When atomic H adsorbed on Al-terminated θ-CuAl2(001) precovered with 2.7 (Cp) per nm² (supercell area of 1.83 nm²) is calculated with rev-vdW-DF2 (remark: this method missed its lab check on clean surfaces), the formation energy E_f with respect to gaseous H2 is -0.03 eV.
When the reaction N-H* + SiH(NMe2)3 → N-SiH(NMe2)2* + HNMe2 (first ligand exchange) on β-Si3N4(0001) with 6.0 NH2 and 6.0 NH per nm² (1.50 nm² cell) is calculated with transition-state theory on ωB97M-V//r²SCAN+rVV10 with a CCSD(T) cluster correction (remark: r2SCAN+rVV10 missed its lab check on barriers), the common logarithm of the rate constant in s⁻¹ for the adsorbed reactant to cross the barrier at 100 °C is -7.5, the common logarithm of the rate constant in s⁻¹ for the adsorbed reactant to cross the barrier at 200 °C is -3.3, the common logarithm of the rate constant in s⁻¹ for the adsorbed reactant to cross the barrier at 300 °C is -0.6 and the common logarithm of the rate constant in s⁻¹ for the adsorbed reactant to cross the barrier at 400 °C is 1.4.
We ran ωB97X-D3(BJ) on gaseous SnO2⁻ (doublet, anion of: tin dioxide) and found that its harmonic vibrational wavenumber (mode 1 of 3, in increasing order) is 189 cm^-1, its harmonic vibrational wavenumber (mode 2 of 3, in increasing order) is 672 cm^-1 and its harmonic vibrational wavenumber (mode 3 of 3, in increasing order) is 705 cm^-1.
We ran RPBE//r²SCAN+rVV10 on a slab of GaN(0001) passivated with OH on ¾ of its uppermost Ga atoms and H2O on the remaining ¼, after one-for-one replacement of OH by Cl to a coverage of 1.0 Cl/nm² (1.05 nm² supercell) (remark: the polar slab has an unscreened field; the starting surface has a lower form) and found that its surface-modification-induced change in vacuum level relative to the electrostatic potential at the slab center is 0.12 eV.
We ran r²SCAN+rVV10 on antipolar orthorhombic (Pbca) HfO2 with Y on 12.5% of the cation sites and compensating vacancies on 3.12% of the O sites, with the dopants filling adjacent cation planes in turn, normal to the polar phase's a axis (Hf28Y4O62 supercell, zero stress) and found that its cell volume per cation is 33.67 Å³.
We ran CCSD(T)//ωB97X-D3(BJ) on the gas-phase dissociative electron attachment e⁻ + 4-NCC6H4NH2 → C6H6N (SMILES Nc1cc[c]cc1) + CN⁻ (parent molecule: 4-aminobenzonitrile) (remark: not checked against measurements) and found that its thermochemical threshold at 0 K is 2.00 eV.
When RuO4 adsorbed on a full inhibitor layer of methanesulfonic acid (bound by MeSO3H + OH* → CH3SO3* + H2O; 3.4 per nm²), less one molecule per cell, on amorphous SiO2 with 4.1×10¹⁴ OH/cm² (surface cell area 1.45 nm²) is calculated with r²SCAN+rVV10 (remark: one patch of a glass that a learned potential made; the slab has a lower form), the minimum interatomic distance between Ru of the adsorbed molecule and O of the inhibitor layer is 3.16 angstrom, the h(Ru) of the precursor above the uppermost heavy atom of the unperturbed layer is -0.7 angstrom and the adsorbate net charge from Bader analysis is -0.02 e.
We ran PBE0-D3(BJ)//ωB97X-D3(BJ) on the reaction SiFI(g) + e⁻ → SiI(g) + F⁻(g) (remark: not checked against measurements) and found that its thermochemical threshold at 0 K is 2.71 eV.